{"compound": "GaF3(01-12) carrying one additional GaF3 formula unit", "system": "added Ga atom (originally bonded to 6 F) carrying 2 acac (the surface has 2 F fewer), 2.01 nm² slab cell", "method": "r²SCAN+rVV10", "remark": "a state may be metastable", "Ga Bader charge [e]": 2.10, "total Bader charge on the ligands [e]": -1.11, "Δz(Ga), outward positive [Å]": 0.94, "shortest bond length between the Ga atom and the surface [Å]": 1.89, "number of bonds anchoring the gallium atom to the surface that remain": 2}
{"compound": "clean β-Ga2O3(010) surface", "system": "top Ga atom (originally bonded to 3 O) carrying 2 tfac (the surface has 2 H on its O atoms; tfac = trifluoroacetylacetonate), 1.37 nm² slab cell", "method": "r²SCAN+rVV10", "remark": "crowded by its periodic images; the surface is metastable, as it has a lower form", "Ga Bader charge [e]": 2.06, "total Bader charge on the ligands [e]": -1.38, "Δz(Ga), outward positive [Å]": 1.86, "shortest bond length between the Ga atom and the surface [Å]": 1.90, "number of bonds anchoring the gallium atom to the surface that remain": 2}
{"compound": "hafnium zirconate", "space_group": "P-1", "system": "gallium-on-zirconium substitution (GaZr), chemically ordered alloy", "method": "r2SCAN meta-GGA", "gallium Bader net charge at a total defect charge of +1 [e]": 1.99, "gallium Bader net charge at a total defect charge of -1 [e]": 2.01, "gallium Bader net charge at a total defect charge of -2 [e]": 1.47, "gallium Bader net charge at a total defect charge of -3 [e]": 0.93}
{"compound": "GaN(0001), with three F for every four top Ga atoms", "system": "top Ga atom (originally bonded to 3 N and 3 F) carrying 2 CH3 (the surface has 2 F fewer), 1.40 nm² slab cell", "method": "r²SCAN+rVV10", "remark": "a state may be metastable; the polar slab has an unscreened field", "Ga Bader charge [e]": 1.55, "total Bader charge on the ligands [e]": -0.63, "Δz(Ga), outward positive [Å]": 2.85, "shortest bond length between the Ga atom and the surface [Å]": 1.97, "number of bonds anchoring the gallium atom to the surface that remain": 2}